ThFe2Ge2 (I4/mmm) was studied in r²SCAN, where its volume equals 17.8 Å³ per atom.

Within r²SCAN, rock-salt silver(I) chloride (#225) is found to have a density of 5.58 g/cm³ and a cohesive energy of 2.73 eV/atom. In experiments on AgCl (Fm-3m), the density is 5.56 g/cm³ (cerargyrite, given as specific gravity) and the cohesive energy is 127 kcal/mol.

sodium tetratungstate (#2) was studied in r²SCAN+rVV10, where its bulk modulus equals 68 GPa.

Within HSE, hexagonal diamond elemental silicon (#194) is found to have a theoretical least direct gap of 1.69 eV. As measured, Si (diamond, Fd-3m) has a smallest direct gap of 3.4 eV (approximate).

Within r²SCAN+U, the cesium manganese vanadium fluoride Cs2MnVF6 (#123) is found to have a theoretical least direct gap of 3.30 eV.

Within GGA-PBE, the strontium zinc germanide SrZnGe (#194) is found to have a volume of 25.0 Å³ per atom.

Lu3TlAs2S2 (#166) was studied in rev-vdW-DF2, where its volume equals 23.9 Å³ per atom.

calcite-type nitrate of soda was studied in r²SCAN0, where its magnetic moment equals 0.00 μB per atom.

the Mn-Pd-Zn compound MnPd2Zn (#123) was studied in r²SCAN, where its magnetic moment equals 0.00 μB per atom.

Within r²SCAN, lead monoxide (#225) is found to have a formation energy of -1.00 eV per atom. In experiments on PbO (phase not stated), the formation enthalpy is -219 kJ/mol (298 K).

Cu2ZnB2S5 (#4) (ISPIN = 1) was studied in r²SCAN, where its density equals 3.96 g/cm³ and its cohesive energy equals 4.14 eV/atom.

NbSeBr3 (#13) was studied in r²SCAN, where its magnetic moment equals 0.00 μB per atom.